Relaxed structures from a DFT study of the reaction MeOH → OMe* + H* (dissociative adsorption) on bare AlN(10-10)

They can include metastable forms and reference structures, such as a clean host or a free molecule. Learned potentials proposed many of the starting structures, and made any amorphous part.

A slab (Al48CH4N48O), relaxed in r2SCAN+rVV10 with the first 48 atoms held:
102
Lattice="10.556 0 0 -4.6852 8.7729 0 0 0 27.5" pbc="T T F"
N 8.3 0.931 6.001
N 0.482 2.393 6
N 3.22 3.856 6
N 5.958 5.318 6
N -1.861 6.78 6
N 0.877 8.242 6
Al 1.306 0.851 6.201
Al 4.044 2.313 6.201
Al 6.782 3.775 6.202
Al -1.037 5.237 6.201
Al 1.701 6.699 6.201
Al 4.439 8.161 6.201
Al 6.656 0.716 6.763
N 3.024 0.928 6.84
Al -1.162 2.178 6.763
N 5.762 2.39 6.84
Al 1.576 3.64 6.763
N -2.057 3.853 6.84
Al 4.313 5.102 6.763
N 0.681 5.315 6.84
Al -3.505 6.564 6.763
N 3.419 6.777 6.84
Al -0.767 8.026 6.763
N -4.399 8.239 6.84
N 6.92 0.221 8.64
N -0.898 1.683 8.64
N 1.84 3.146 8.64
N 4.577 4.608 8.64
N -3.241 6.07 8.64
N -0.503 7.532 8.64
Al -0.009 0.019 8.68
Al 2.728 1.482 8.68
Al 5.466 2.944 8.681
Al -2.352 4.406 8.681
Al 0.386 5.868 8.68
Al 3.124 7.33 8.68
Al 5.277 0.003 9.512
N 1.644 0.218 9.535
Al 8.015 1.465 9.512
N 4.381 1.68 9.535
Al 0.197 2.927 9.512
N 7.119 3.143 9.536
Al 2.934 4.389 9.512
N -0.699 4.605 9.535
Al 5.673 5.851 9.512
N 2.039 6.067 9.535
Al -2.146 7.314 9.512
N 4.777 7.529 9.535
Al 1.37 0.732 11.347
N 8.284 0.949 11.325
Al 4.106 2.194 11.346
N 0.471 2.41 11.32
Al 6.844 3.656 11.347
N 3.21 3.873 11.321
Al -0.975 5.125 11.348
N 5.951 5.336 11.321
Al 1.761 6.585 11.344
N -1.867 6.802 11.325
Al 4.499 8.048 11.345
N 0.867 8.258 11.318
Al 6.626 0.743 12.189
N 3.01 0.953 12.217
Al -1.182 2.212 12.169
N 5.749 2.415 12.217
Al 1.555 3.674 12.17
N -2.069 3.877 12.223
Al 4.297 5.137 12.169
N 0.67 5.339 12.221
Al -3.52 6.6 12.173
N 3.406 6.799 12.217
Al -0.775 8.065 12.192
N 6.142 8.262 12.221
N 6.92 0.197 14.016
N -0.886 1.662 14.01
N 1.847 3.123 14.006
N 4.593 4.59 14.007
N -3.229 6.05 14.016
N -0.485 7.52 14.016
Al 2.755 1.45 14.09
Al 5.475 2.903 14.089
Al 8.218 4.375 14.101
Al 0.399 5.845 14.096
Al 3.137 7.304 14.083
Al -4.676 8.762 14.098
Al 7.946 1.581 14.625
Al 0.131 3.05 14.641
Al 2.875 4.502 14.634
Al 5.607 5.977 14.642
Al -2.2 7.437 14.644
Al 5.226 0.095 14.791
N 1.654 0.204 14.864
N 4.381 1.679 14.866
N 7.124 3.122 14.867
N -0.691 4.591 14.868
N 2.053 6.046 14.869
N 4.779 7.517 14.871
O 0.694 8.617 16.674
H 5.076 0.719 16.973
H 2.067 7.148 16.97
C 1.772 8.067 17.476
H 2.608 8.767 17.508
H 1.396 7.871 18.478

A slab (Al48CH4N48O), relaxed in r2SCAN+rVV10 with the first 48 atoms held:
102
Lattice="10.556 0 0 -4.6852 8.7729 0 0 0 27.5" pbc="T T F"
N 8.3 0.931 6.001
N 0.482 2.393 6
N 3.22 3.856 6
N 5.958 5.318 6
N -1.861 6.78 6
N 0.877 8.242 6
Al 1.306 0.851 6.201
Al 4.044 2.313 6.201
Al 6.782 3.775 6.202
Al -1.037 5.237 6.201
Al 1.701 6.699 6.201
Al 4.439 8.161 6.201
Al 6.656 0.716 6.763
N 3.024 0.928 6.84
Al -1.162 2.178 6.763
N 5.762 2.39 6.84
Al 1.576 3.64 6.763
N -2.057 3.852 6.84
Al 4.313 5.102 6.763
N 0.681 5.315 6.84
Al -3.505 6.564 6.763
N 3.419 6.777 6.84
Al -0.767 8.026 6.763
N -4.399 8.239 6.84
N 6.92 0.221 8.64
N -0.898 1.683 8.64
N 1.84 3.146 8.64
N 4.577 4.608 8.64
N -3.241 6.07 8.64
N -0.503 7.532 8.64
Al -0.01 0.019 8.68
Al 2.728 1.482 8.68
Al 5.466 2.944 8.681
Al -2.352 4.406 8.681
Al 0.386 5.868 8.68
Al 3.124 7.33 8.68
Al 5.277 0.003 9.512
N 1.644 0.218 9.535
Al 8.015 1.465 9.512
N 4.381 1.68 9.535
Al 0.197 2.927 9.512
N 7.119 3.143 9.536
Al 2.934 4.389 9.512
N -0.699 4.605 9.535
Al 5.673 5.851 9.512
N 2.038 6.067 9.535
Al -2.146 7.314 9.512
N 4.776 7.529 9.535
Al 1.37 0.732 11.346
N 8.285 0.949 11.325
Al 4.107 2.194 11.346
N 0.47 2.409 11.321
Al 6.844 3.656 11.347
N 3.21 3.873 11.321
Al -0.976 5.124 11.346
N 5.95 5.335 11.32
Al 1.762 6.586 11.344
N -1.867 6.803 11.325
Al 4.498 8.048 11.347
N 0.868 8.259 11.318
Al 6.628 0.744 12.192
N 3.01 0.953 12.217
Al 9.372 2.211 12.173
N 5.748 2.415 12.217
Al 1.556 3.673 12.169
N -2.068 3.878 12.222
Al 4.296 5.138 12.169
N 0.669 5.338 12.218
Al -3.522 6.6 12.17
N 3.405 6.8 12.22
Al -0.774 8.067 12.19
N -4.413 8.263 12.222
N 6.92 0.199 14.015
N -0.889 1.663 14.016
N 1.845 3.123 14.007
N 4.592 4.59 14.006
N -3.23 6.048 14.01
N -0.483 7.519 14.017
Al 2.757 1.451 14.089
Al 5.477 2.904 14.09
Al 8.219 4.374 14.098
Al 0.399 5.843 14.085
Al 3.135 7.307 14.094
Al -4.677 8.763 14.1
Al 7.943 1.579 14.642
Al 0.129 3.052 14.642
Al 2.875 4.502 14.633
Al 5.607 5.975 14.641
Al -2.204 7.436 14.627
Al 5.229 0.098 14.792
N 1.657 0.204 14.867
N 4.382 1.681 14.866
N 7.124 3.126 14.865
N -0.69 4.596 14.871
N 2.049 6.044 14.869
N 4.782 7.516 14.868
O 0.683 8.608 16.672
H 4.818 0.569 16.995
H 1.205 6.667 16.965
C 0.635 7.42 17.508
H -0.398 7.098 17.638
H 1.092 7.654 18.468

A slab (Al48CH4N48O), relaxed in r2SCAN+rVV10 with the first 48 atoms held:
102
Lattice="10.556 0 0 -4.6852 8.7729 0 0 0 27.5" pbc="T T F"
N 8.3 0.931 6.001
N 0.482 2.393 6
N 3.22 3.856 6
N 5.958 5.318 6
N -1.861 6.78 6
N 0.877 8.242 6
Al 1.306 0.851 6.201
Al 4.044 2.313 6.201
Al 6.782 3.775 6.202
Al -1.037 5.237 6.201
Al 1.701 6.699 6.201
Al 4.439 8.161 6.201
Al 6.656 0.716 6.763
N 3.024 0.928 6.84
Al -1.162 2.178 6.763
N 5.762 2.39 6.84
Al 1.576 3.64 6.763
N -2.057 3.853 6.84
Al 4.313 5.102 6.763
N 0.681 5.315 6.84
Al -3.505 6.564 6.763
N 3.419 6.777 6.84
Al -0.767 8.026 6.763
N -4.399 8.239 6.84
N 6.92 0.221 8.64
N -0.898 1.683 8.64
N 1.84 3.146 8.64
N 4.577 4.608 8.64
N -3.241 6.07 8.64
N -0.503 7.532 8.64
Al -0.009 0.019 8.68
Al 2.728 1.482 8.68
Al 5.466 2.944 8.681
Al -2.352 4.406 8.681
Al 0.386 5.868 8.68
Al 3.124 7.33 8.68
Al 5.277 0.003 9.512
N 1.644 0.218 9.535
Al 8.015 1.465 9.512
N 4.381 1.68 9.535
Al 0.197 2.927 9.512
N 7.119 3.143 9.536
Al 2.934 4.389 9.512
N -0.699 4.605 9.535
Al 5.673 5.851 9.512
N 2.039 6.067 9.535
Al -2.146 7.314 9.512
N 4.777 7.529 9.535
Al 1.371 0.73 11.344
N 8.282 0.953 11.325
Al 4.104 2.199 11.335
N 0.472 2.407 11.325
Al 6.846 3.654 11.345
N 3.209 3.875 11.323
Al -0.981 5.126 11.345
N 5.952 5.334 11.325
Al 1.761 6.587 11.343
N -1.868 6.807 11.325
Al 4.501 8.053 11.344
N 0.868 8.259 11.313
Al 6.628 0.73 12.202
N 3.023 0.957 12.219
Al 9.369 2.209 12.183
N 5.738 2.406 12.219
Al 1.549 3.679 12.168
N 8.483 3.876 12.221
Al 4.295 5.146 12.168
N 0.664 5.338 12.208
Al -3.517 6.602 12.183
N 3.409 6.804 12.208
Al -0.764 8.058 12.203
N -4.41 8.266 12.221
N 6.912 0.208 14.009
Al 2.714 1.427 14.044
N 9.666 1.661 14.026
Al 5.519 2.925 14.044
N 1.857 3.116 14.015
N 4.592 4.576 14.015
N -3.227 6.051 14.026
N -0.488 7.532 14.01
Al -2.335 4.373 14.102
Al 0.385 5.855 14.081
Al 3.135 7.323 14.08
Al -4.677 8.76 14.101
Al 2.857 4.535 14.609
Al 7.941 1.565 14.669
Al 0.132 3.048 14.655
Al 5.608 5.972 14.655
Al -2.186 7.431 14.67
N 4.394 1.655 14.85
N 2.04 6.064 14.816
N 1.657 0.202 14.863
N 7.125 3.122 14.863
N -0.687 4.591 14.854
N 4.781 7.511 14.854
Al 0.612 8.74 14.961
H 4.286 1.857 15.847
O 0.717 8.551 16.657
H 2.347 7.502 17.402
H 0.807 6.649 17.482
C 1.271 7.638 17.566
H 1.12 8.008 18.585

A slab (Al48CH4N48O), relaxed in r2SCAN+rVV10 with the first 48 atoms held:
102
Lattice="10.556 0 0 -4.6852 8.7729 0 0 0 27.5" pbc="T T F"
N 8.3 0.931 6.001
N 0.482 2.393 6
N 3.22 3.856 6
N 5.958 5.318 6
N -1.861 6.78 6
N 0.877 8.242 6
Al 1.306 0.851 6.201
Al 4.044 2.313 6.201
Al 6.782 3.775 6.202
Al -1.037 5.237 6.201
Al 1.701 6.699 6.201
Al 4.439 8.161 6.201
Al 6.656 0.716 6.763
N 3.024 0.928 6.84
Al -1.162 2.178 6.763
N 5.762 2.39 6.84
Al 1.576 3.64 6.763
N -2.057 3.853 6.84
Al 4.313 5.102 6.763
N 0.681 5.315 6.84
Al -3.505 6.564 6.763
N 3.419 6.777 6.84
Al -0.767 8.026 6.763
N -4.399 8.239 6.84
N 6.92 0.221 8.64
N -0.898 1.683 8.64
N 1.84 3.146 8.64
N 4.577 4.608 8.64
N -3.241 6.07 8.64
N -0.503 7.532 8.64
Al -0.009 0.019 8.68
Al 2.728 1.482 8.68
Al 5.466 2.944 8.681
Al -2.352 4.406 8.681
Al 0.386 5.868 8.68
Al 3.124 7.33 8.68
Al 5.277 0.003 9.512
N 1.644 0.218 9.535
Al 8.015 1.465 9.512
N 4.381 1.68 9.535
Al 0.197 2.927 9.512
N 7.119 3.143 9.536
Al 2.934 4.389 9.512
N -0.699 4.605 9.535
Al 5.673 5.851 9.512
N 2.039 6.067 9.535
Al -2.146 7.314 9.512
N 4.777 7.529 9.535
Al 1.371 0.73 11.345
N 8.282 0.953 11.325
Al 4.104 2.199 11.335
N 0.471 2.407 11.325
Al 6.846 3.654 11.345
N 3.21 3.875 11.323
Al -0.981 5.125 11.345
N 5.952 5.334 11.325
Al 1.761 6.587 11.343
N -1.868 6.806 11.325
Al 4.501 8.053 11.345
N 0.868 8.259 11.313
Al 6.628 0.73 12.203
N 3.024 0.957 12.219
Al 9.37 2.209 12.183
N 5.738 2.406 12.22
Al 1.549 3.679 12.168
N 8.483 3.876 12.221
Al 4.295 5.146 12.168
N 0.664 5.338 12.208
Al -3.517 6.602 12.183
N 3.409 6.804 12.208
Al -0.764 8.058 12.202
N -4.41 8.266 12.221
N 6.911 0.208 14.01
Al 2.715 1.427 14.044
N 9.666 1.661 14.026
Al 5.52 2.925 14.044
N 1.857 3.116 14.015
N 4.592 4.577 14.015
N -3.227 6.051 14.027
N -0.488 7.531 14.009
Al -2.334 4.373 14.103
Al 0.386 5.854 14.08
Al 3.135 7.323 14.081
Al -4.677 8.76 14.102
Al 2.857 4.534 14.61
Al 7.941 1.563 14.671
Al 0.132 3.048 14.655
Al 5.608 5.973 14.654
Al -2.187 7.43 14.67
N 4.396 1.656 14.85
N 2.041 6.063 14.816
N 1.658 0.202 14.863
N 7.126 3.121 14.864
N -0.686 4.591 14.855
N 4.781 7.512 14.854
Al 0.609 8.739 14.961
H 4.287 1.856 15.847
O 0.704 8.547 16.657
H 0.525 6.622 17.419
H 2.155 7.291 17.448
C 1.097 7.548 17.562
H 0.93 7.902 18.584

A slab (Al48CH4N48O), relaxed in r2SCAN+rVV10 with the first 48 atoms held:
102
Lattice="10.556 0 0 -4.6852 8.7729 0 0 0 27.5" pbc="T T F"
N 8.3 0.931 6.001
N 0.482 2.393 6
N 3.22 3.856 6
N 5.958 5.318 6
N -1.861 6.78 6
N 0.877 8.242 6
Al 1.306 0.851 6.201
Al 4.044 2.313 6.201
Al 6.782 3.775 6.202
Al -1.037 5.237 6.201
Al 1.701 6.699 6.201
Al 4.439 8.161 6.201
Al 6.656 0.716 6.763
N 3.024 0.928 6.84
Al -1.162 2.178 6.763
N 5.762 2.39 6.84
Al 1.576 3.64 6.763
N -2.057 3.853 6.84
Al 4.313 5.102 6.763
N 0.681 5.315 6.84
Al -3.505 6.564 6.763
N 3.419 6.777 6.84
Al -0.767 8.026 6.763
N -4.399 8.239 6.84
N 6.92 0.221 8.64
N -0.898 1.683 8.64
N 1.84 3.146 8.64
N 4.577 4.608 8.64
N -3.241 6.07 8.64
N -0.503 7.532 8.64
Al -0.009 0.019 8.68
Al 2.728 1.482 8.68
Al 5.466 2.944 8.681
Al -2.352 4.406 8.681
Al 0.386 5.868 8.68
Al 3.124 7.33 8.68
Al 5.277 0.003 9.512
N 1.644 0.218 9.535
Al 8.015 1.465 9.512
N 4.381 1.68 9.535
Al 0.197 2.927 9.512
N 7.119 3.143 9.536
Al 2.934 4.389 9.512
N -0.699 4.605 9.535
Al 5.673 5.851 9.512
N 2.039 6.067 9.535
Al -2.146 7.314 9.512
N 4.777 7.529 9.535
Al 1.368 0.74 11.346
N 8.298 0.955 11.321
Al 4.099 2.208 11.336
N 0.484 2.419 11.327
Al 6.837 3.661 11.346
N 3.209 3.874 11.316
Al -0.977 5.115 11.346
N 5.936 5.331 11.325
Al 1.765 6.578 11.344
N -1.879 6.794 11.322
Al 4.507 8.045 11.344
N 0.867 8.26 11.321
Al 6.647 0.746 12.162
N 3.027 0.954 12.23
Al -1.168 2.218 12.18
N 5.738 2.401 12.229
Al 1.574 3.689 12.21
N 8.479 3.873 12.22
Al 4.275 5.133 12.206
N 0.662 5.34 12.206
Al 7.021 6.591 12.18
N 3.407 6.809 12.203
Al -0.788 8.051 12.163
N -4.406 8.267 12.22
N 6.948 0.209 13.994
N -0.873 1.667 14.022
N 1.867 3.142 14.024
N 4.563 4.589 14.011
N 7.314 6.038 14.021
N -0.508 7.501 13.995
Al 2.69 1.458 14.056
Al 5.501 2.967 14.054
Al -2.335 4.372 14.1
Al 0.416 5.819 14.077
Al 3.148 7.277 14.074
Al 5.878 8.757 14.1
Al 7.967 1.586 14.646
Al -2.219 7.417 14.647
Al 0.157 3.053 14.67
Al 5.588 5.953 14.67
Al 0.595 8.769 14.651
N 2.025 6.095 14.839
N 1.663 0.197 14.864
N 4.421 1.603 14.885
N 7.121 3.116 14.866
Al 2.874 4.489 14.949
N -0.692 4.588 14.851
N 4.785 7.514 14.853
H 4.206 1.989 15.813
O 3.278 3.783 16.504
H 5.128 4.573 17.058
C 4.07 4.524 17.394
H 3.71 5.554 17.517
H 4.088 4.048 18.38

A slab (Al48CH4N48O), relaxed in r2SCAN+rVV10 with the first 48 atoms held:
102
Lattice="10.556 0 0 -4.6852 8.7729 0 0 0 27.5" pbc="T T F"
N 8.3 0.931 6.001
N 0.482 2.393 6
N 3.22 3.856 6
N 5.958 5.318 6
N -1.861 6.78 6
N 0.877 8.242 6
Al 1.306 0.851 6.201
Al 4.044 2.313 6.201
Al 6.782 3.775 6.202
Al -1.037 5.237 6.201
Al 1.701 6.699 6.201
Al 4.439 8.161 6.201
Al 6.656 0.716 6.763
N 3.024 0.928 6.84
Al -1.162 2.178 6.763
N 5.762 2.39 6.84
Al 1.576 3.64 6.763
N -2.057 3.852 6.84
Al 4.313 5.102 6.763
N 0.681 5.315 6.84
Al -3.505 6.564 6.763
N 3.419 6.777 6.84
Al -0.767 8.026 6.763
N -4.399 8.239 6.84
N 6.92 0.221 8.64
N -0.898 1.683 8.64
N 1.84 3.146 8.64
N 4.577 4.608 8.64
N -3.241 6.07 8.64
N -0.503 7.532 8.64
Al -0.01 0.019 8.68
Al 2.728 1.482 8.68
Al 5.466 2.944 8.681
Al -2.352 4.406 8.681
Al 0.386 5.868 8.68
Al 3.124 7.33 8.68
Al 5.277 0.003 9.512
N 1.644 0.218 9.535
Al 8.015 1.465 9.512
N 4.381 1.68 9.535
Al 0.197 2.927 9.512
N 7.119 3.143 9.536
Al 2.934 4.389 9.512
N -0.699 4.605 9.535
Al 5.673 5.851 9.512
N 2.038 6.067 9.535
Al -2.146 7.314 9.512
N 4.776 7.529 9.535
Al 1.371 0.73 11.345
N 8.282 0.953 11.325
Al 4.104 2.199 11.335
N 0.472 2.407 11.325
Al 6.845 3.654 11.345
N 3.209 3.875 11.323
Al -0.981 5.126 11.345
N 5.952 5.334 11.325
Al 1.761 6.587 11.343
N -1.868 6.807 11.325
Al 4.5 8.053 11.345
N 0.868 8.259 11.314
Al 6.628 0.73 12.203
N 3.023 0.957 12.22
Al 9.369 2.209 12.183
N 5.738 2.406 12.22
Al 1.549 3.68 12.168
N 8.483 3.877 12.221
Al 4.295 5.146 12.168
N 0.664 5.338 12.209
Al -3.517 6.602 12.183
N 3.409 6.804 12.208
Al -0.764 8.058 12.203
N -4.41 8.266 12.221
N 6.912 0.209 14.01
Al 2.714 1.427 14.044
N 9.666 1.662 14.026
Al 5.519 2.925 14.044
N 1.857 3.117 14.015
N 4.592 4.577 14.015
N -3.227 6.051 14.026
N -0.488 7.532 14.01
Al -2.335 4.374 14.102
Al 0.385 5.855 14.081
Al 3.135 7.323 14.081
Al -4.678 8.76 14.102
Al 2.857 4.535 14.609
Al 7.94 1.565 14.669
Al 0.132 3.048 14.655
Al 5.608 5.973 14.655
Al -2.187 7.431 14.67
N 2.04 6.064 14.817
N 1.657 0.202 14.864
N 4.394 1.656 14.851
N 7.125 3.122 14.863
N -0.687 4.592 14.855
N 4.781 7.512 14.855
Al 0.611 8.74 14.961
H 4.287 1.857 15.847
O 0.715 8.55 16.657
H 2.326 7.486 17.422
H 0.782 6.636 17.456
C 1.247 7.622 17.565
H 1.074 7.978 18.586
